Computed values

1. Nb4CdGaC2 (space group P-6m2): PET-MAD-S 1.6 (machine-learned potential) volume 15.1 Å³/atom
2. Ti5Ir3 (space group Im-3m, no. 229): PET-OMat-S (machine-learned potential) volume 15.2 Å³/atom